r²SCAN run on Nb2N3(0 1 3) surface in Pnma, no. 62 finished: specific surface energy = 1.52 J/m^2
r2SCAN+rVV10 run on ordered HgSe0.25S0.75(1 1 0) surface in Pmn2_1, no. 31 (remark: perhaps lowered by a distortion) finished: specific surface energy = 0.29 J/m^2
r²SCAN run on Ni9Hf2Mg(1 1 2) surface in P4/mmm, no. 123 finished: specific surface energy = 2.33 J/m^2
r²SCAN run on Hf15PtC8N8 in P1, (10-1) surface finished: specific surface energy = 2.31 J/m^2
r2SCAN+rVV10 run on Ru6Ta7B8(11-20) surface in P6/m, no. 175 finished: specific surface energy = 3.57 J/m^2
r2SCAN+rVV10 run on As4Se4 in P21/c, (10-4) surface finished: specific surface energy = 0.20 J/m^2
r²SCAN run on Y5Ge6(1 5 1) surface in Cmmm, no. 65 finished: specific surface energy = 0.90 J/m^2
r²SCAN run on Sn8RhGe15O48(0 1 0) surface in P1, no. 1 finished: specific surface energy = 0.94 J/m^2
r2SCAN+rVV10 run on ordered inverse spinel dizinc stannate(1 0 3) surface in P4_122, no. 91 (remark: may be polar) finished: specific surface energy = 1.62 J/m^2
r²SCAN run on Fe13Re3(1 0 0) surface in Amm2, no. 38 finished: specific surface energy = 2.71 J/m^2
r²SCAN run on In2Sc4O9(01-11) surface in P-3c1, no. 165 finished: specific surface energy = 1.62 J/m^2
r²SCAN run on Pd4GeSi in Pnma, (114) surface finished: specific surface energy = 1.37 J/m^2